Simulation summary

silicon dangling bond with three silicon back bonds near the interface of ZrO2 on SiO2/Si(001), 0.7 Å deep in Si, interface 4, bottom Si(001)/SiO2 interface by HSE06 (remark: one site in one model; this method failed its lab check) => transition level above valence band of Si (0/-1) 0.79 eV, transition level below conduction band of Si (0/-1) 0.33 eV, transition level above valence band of amorphous ZrO2 (0/-1) 4.09 eV, transition level below conduction band of amorphous ZrO2 (0/-1) 0.98 eV, transition level above valence band of amorphous SiO2 (0/-1) 4.56 eV, transition level below conduction band of amorphous SiO2 (0/-1) 2.91 eV
bare Cu(111), N atom (bonded to 3 H, and to Cu of the surface) of intact adsorbed NH3, coverage 1.14 per nm² by RPBE ΔSCF on r2SCAN+rVV10 geometries (remark: not checked against measurements) => core-level N 1s binding-energy shift (relative to N bonded to 3 H in gaseous NH3, after adding the adsorbate-free surface's work function) -0.92 eV
Cu(SO4)(OH)(H2O)4⁻ (aq), octahedral, doublet, ligand bound by 1 sulfuryl O; ligand, in any protonation state: sulfate by ωB97M-V/SMD//B3LYP-D4 with 12 explicit outer waters => total intrinsic atomic orbital charge on the outer waters -0.20 e
gas-phase dissociative ionization e⁻ + Ir(hfac)(C2H4)2 → Ir(C2H4)2⁺ + hfac + 2 e⁻, hfac: hexafluoroacetylacetonato by B2GP-PLYP-D3(BJ)//ωB97X-D3(BJ) (remark: not checked against measurements; a ground state's spin is unsure) => thermochemical threshold energy at 0 K 11.82 eV
Pca2_1 HfO2 (001) slab in vacuum (6 cation layers), polar axis c, 1×2 cell, with 2 × (OH⁻ added on the positive face and H⁺ added on the negative face), doped with 1 Nb for Hf and 1 N for O per 52 Å² cell, dopants in the outermost cation layer at the polarization's negative face by one-shot HSE06 on r2SCAN+rVV10 orbitals and geometries (remark: not checked against measurements; sensitive to the arrangement of H; the k-mesh can miss a band edge) => ionisation energy (polarization's positive face) 7.53 eV, ionisation energy (polarization's negative face) 7.75 eV, electron affinity (polarization's positive face) 2.33 eV, electron affinity (polarization's negative face) 2.55 eV, theoretical band gap (counting any surface states) 5.20 eV
Ge–Ge bond cleavage by water in the Ge cluster model GeH2(GeH3)-GeH3 in the aqueous phase, neat H₂O, 3 added explicit H₂O, direct route other than the lowest-lying one located, no intermediate adduct by PBE0-D3(BJ)/SMD//B3LYP-D4 (remark: this method missed its lab check; the vibrations don't confirm a saddle; ωB97M-V's barriers for Ge and SiGe are far above those from measured etch rates) => Gibbs energy barrier at 25 °C (largest rise from the reactants or any minimum reached first) 170.5 kJ/mol
surface reaction NH3(ads) + Cl(ads) → NH2(ads) + HCl(ads) on Si-terminated PtSi(011) (lattice parameters b < a < c) by harmonic transition-state theory on RPBE//rev-vdW-DF2 => log10 of the forward rate constant in s⁻¹ (200 °C, per site at unit coverages) 2.0, log10 of the forward rate constant in s⁻¹ (300 °C, per site at unit coverages) 4.2, log10 of the forward rate constant in s⁻¹ (400 °C, per site at unit coverages) 5.8, log10 of the backward rate constant in s⁻¹ (300 °C, per site at unit coverages) 12.4
dissociative electron ionisation of an isolated WOBr molecule giving neutral WBr, O⁺ and 2 outgoing electrons by CCSD(T)//ωB97X-D3(BJ) (remark: not checked against measurements; a large triples correction) => thermochemical threshold energy at 0 K 21.10 eV
the reaction cyclo[CCCH2CH2CHCHCH2CH2]* + O* → cyclo[CCCH2CH2CHCHCH2CH]* + OH* on Ru(0001) by optB88-vdW//rev-vdW-DF2 (remark: the same calculation in rev-vdW-DF2 missed its lab check) => activation barrier from the separately adsorbed reactants 1.54 eV
single NbOCl2 sheet adopting the NbOI2 crystal structure, polar mode amplitude set to zero at the polar-phase cell parameters, biaxial strain +2% by r2SCAN+rVV10 (remark: not checked against measurements) => energy relative to the polar form 155.67 meV per 8-atom cell
α-quartz SiO2 in P3221, Hg on Si's site, net spin 1 μB at charge -1 and 0 μB at charge -2, in a metastable form at charge -2 by HSE06 (remark: such energies were too low in their lab check) => vertical emission energy if radiative (electron capture at charge -1) 2.99 eV, vertical photoionization energy (electron release from charge -2) 4.77 eV, vertical emission energy if radiative (hole capture at charge -2) 3.05 eV, vertical photoionization energy (hole release from charge -1) 4.83 eV
sublimation In2(C2H7N2)2(Me)4(s) → In2(C2H7N2)2(Me)4(g) (C2H7N2 has SMILES CN(C)[NH-]), molecular solid, space group P-1, 1 formula unit in the primitive cell, assumed isostructural with the gallium analog by rev-vdW-DF2 (remark: this method missed its lab check on differences between like compounds; probably too high, as the crystal has no thermal expansion or disorder; the real compound may be bridged, and far less volatile) => sublimation entropy at 298 K and 1 bar 236 J/(mol K)